Computed values

A Cu interstitial paired with Si at the Hf position in baddeleyite-type HfO₂ (charge 0, spin 1/2, about C1 symmetry, nucleus: Cu with 5 O at 2.02 to 2.23 Å, 1 Si at 2.16 Å and 2 Hf at 2.71 to 2.81 Å, part of the defect and with the most spin) was studied in r2SCAN on HSE06 geometries, where its spin-up minus spin-down electron count in the atom's Voronoi cell equals 0.364 electrons.